Compound	Space group	System	Method	Result
Hf4SnAsN2	P-6m2	W substituting for Hf (site 2 of 2), 1 in 16	PBEsol	electronic density of states near the Fermi level (within about 0.4 eV) 0.382 states/eV per atom
HfNb2N	P4/nmm	(100) surface, 4.9 Å film	mBEEF	E$_{vac}$ − E$_F$ 3.5 eV